DFT results

HSE06 gives missing O atom near the interface of amorphous HfO2 with amorphous InGaZnO4 (0.7 Å from interface 1 in a-InGaZnO4, coordinated by 1 Hf, 1 In and 1 Zn, E_F at the a-InGaZnO4 VBM, chemical potential referenced to O2 molecules) (remark: one site in one model; a nearby site is lower; a lower state of another sort isn't counted; a lower structure may be missing; not checked against measurements) a formation energy (q = +2) of -0.99 eV.